At the SevenNet-l3i5 (machine-learned potential) level, ScInN2 (space group C2/m) shows a cell volume per atom of 12 Å3/atom.
According to PET-OMAD-S+D3(BJ) (machine-learned potential), Hf2ZrSSe5 (space group Cm) has a cell volume per atom of 22 Å3/atom.